WS3 (space group P4/nmm); DFT (PBEsol); second-order elastic constant C$_{11}$ 94.11 GPa; second-order elastic constant C$_{12}$ 54.53 GPa; second-order elastic constant C$_{13}$ 6.24 GPa; second-order elastic constant C$_{33}$ 9.64 GPa; second-order elastic constant C$_{44}$ -0.59 GPa; shear modulus (VRH average) 14.47 GPa
ReMn$_{3}$Zn$_{4}$ (space group P4/mmm); MACE-MPA-0 (machine-learned potential); second-order elastic constant C$_{11}$ 105.5 GPa; second-order elastic constant C$_{12}$ 145.2 GPa; second-order elastic constant C$_{13}$ 112.3 GPa; second-order elastic constant C$_{33}$ 176.4 GPa; second-order elastic constant C$_{44}$ 97.42 GPa
RbWP$_{2}$F (space group P4/mmm); PET-MAD-S 1.6 (machine-learned potential); second-order elastic constant C$_{11}$ 441.9 GPa; second-order elastic constant C$_{12}$ -70.55 GPa; second-order elastic constant C$_{13}$ 59.05 GPa; second-order elastic constant C$_{33}$ 108.2 GPa; second-order elastic constant C$_{44}$ 50.37 GPa
Ti (space group Im-3m); DFT (PBE) (remark: doubtful: the cell is unstable against strain in DFT); second-order elastic constant C$_{11}$ 93.81 GPa; second-order elastic constant C$_{12}$ 115.8 GPa; second-order elastic constant C$_{44}$ 41.23 GPa
NiPtAgAl (space group F$\bar{4}$3m); PET-OMat-S (machine-learned potential) (remark: doubtful: the cell is unstable against strain in DFT); second-order elastic constant C$_{11}$ 129.3 GPa; second-order elastic constant C$_{12}$ 173.7 GPa; second-order elastic constant C$_{44}$ 37.13 GPa
LiCaSn$_{2}$ (space group F$\bar{4}$3m); MACE-MPA-0 (machine-learned potential); second-order elastic constant C$_{11}$ 25.66 GPa; second-order elastic constant C$_{12}$ 43.77 GPa; second-order elastic constant C$_{44}$ 2.73 GPa
WMoCuAl5 (space group P4/mmm); SevenNet-l3i5 (machine-learned potential); second-order elastic constant C$_{11}$ 181.5 GPa; second-order elastic constant C$_{12}$ 186.9 GPa; second-order elastic constant C$_{13}$ 129.4 GPa; second-order elastic constant C$_{33}$ 251.1 GPa; second-order elastic constant C$_{44}$ 60.40 GPa
AsGaN2 (space group P3m1); MACE-MPA-0 (machine-learned potential); second-order elastic constant C$_{11}$ 179.0 GPa; second-order elastic constant C$_{12}$ 108.9 GPa; second-order elastic constant C$_{13}$ 10.70 GPa; second-order elastic constant C$_{33}$ 45.20 GPa; second-order elastic constant C$_{44}$ -14.45 GPa